Task: estimate the r²SCAN+rVV10 result for a single Mo adatom on Al(111) with Ga in a quarter of its top layer (remark: not checked against measurements; the adatom is metastable, as it's lower once it enters or rearranges the surface; functionals disagree on its spin; the added element's arrangement is assumed).
Answer: lowest hopping diffusion barrier 0.143 eV and activation energy for adatom exchange with a surface atom 0.071 eV